First-principles data

With r2SCAN, we obtain for a Zn-site vacancy complexed with the H interstitial in cubic zinc selenide (charge -1, atom: Zn with 4 Se at 2.40 to 2.49 Å, 3.9 Å from the defect) a ground-state partial charge on zinc from Bader analysis of 0.79 e and a shift in the QTAIM atomic charge of Zn from its value in the defect-free crystal of -0.01 e.
With r2SCAN, we obtain for vanadium-site Zn in vanadium nitride (P-6m2) (remark: a structure wasn't relaxed in its final electronic state) a Bader charge on Zn of 1.03 e, a Zn magnetic moment of 0.03 μ_B, a trace of the relaxation volume tensor of 2.9 Å3, a nearest Zn–N separation of 2.14 Å and a nearest Zn–V separation of 2.61 Å.
Calculations on Zn on Si's site in IrSi (Pnma) with r2SCAN yield a Bader charge on Zn of 0.50 e, a Zn magnetic moment of 0 μ_B, a trace of the relaxation volume tensor of 1.7 Å3, a nearest Zn–Ir separation of 2.52 Å and a nearest Zn–Si separation of 2.70 Å.
With r2SCAN on r2SCAN+rVV10 geometries, we obtain for a Zn atom (in HOZn; bonded to O, and to 2 O of the surface) of the adsorbed product of the step O-ZnEt* + H2O → O-Zn(OH)* + C2H6 (earlier: ZnEt2 binds at O-H and loses Et as C2H6) on hydroxylated rutile SnO2(110), with 4.7 terminal OH and 4.7 bridging OH per nm² (coverage 0.78 per nm²) (remark: the product may have lower forms) a Bader effective charge of zinc in the ground state of 1.26 e, a QTAIM charge of Zn in the presence of the core hole, including the hole's charge of 1.87 e and an adsorbate Bader electron gain in the core-hole state (overstates charge transfer) of 0.28.
Calculations on an excess Zn atom in non-crystalline MgSiO3 (charge state +2, averaged over cells) with r2SCAN (remark: a learned potential made the glass) yield a Bader charge of Zn at the start of migration of 1.36 e, a total magnetic moment in the initial state of migration of 0.0 μ_B, a d_min(Zn–X), X = any atom, migration initial state of 1.88 Å and a strain energy of the amorphous host at the initial state of the hop of 3.19 eV.
With r2SCAN on r2SCAN+rVV10 geometries, we obtain for a Zn atom (bonded to 3 Co of the surface) of the adsorbed product of the step ZnEt* → Zn* + Et* (earlier: ZnEt2 dissociates at its bond to Et) on clean Co(0001) surface (adsorbate coverage of 1.19 per nm²) (remark: the product may have lower forms) a Bader effective charge of zinc in the ground state of 0.08 e, a QTAIM charge of Zn in the presence of the core hole, including the hole's charge of 0.23 e and an adsorbate Bader electron gain in the core-hole state (overstates charge transfer) of 0.84.
Calculations on a Zn atom (bonded to Ti of the surface) of the adsorbed product of the step ZnEt* → Zn* + Et* (earlier: ZnEt2 dissociates at its bond to Et) on clean (100)-oriented TiN surface (adsorbate coverage of 0.86 per nm²) with r2SCAN on r2SCAN+rVV10 geometries (remark: the product may have lower forms) yield a Bader effective charge of zinc in the ground state of 0.05 e, a QTAIM charge of Zn in the presence of the core hole, including the hole's charge of 0.18 e and an adsorbate Bader electron gain in the core-hole state (overstates charge transfer) of 0.88.
Calculations on a surface Zn atom (bonded to 3 O, and to S of the adsorbate; 0.1 Å above the adsorbate-free surface's top heavy atom; Zn-O 1.91 to 2.01 Å, Zn-adsorbate S 2.43 Å) beside reacted H2S (split into SH (on Zn) and H (on O)) on clean wurtzite ZnO(10-10) (adsorbate coverage of 0.75 per nm²) with r2SCAN on r2SCAN+rVV10 geometries (remark: other products may be lower) yield a Bader effective charge of zinc in the ground state of 1.21 e and a QTAIM charge of Zn in the presence of the core hole, including the hole's charge of 1.75 e.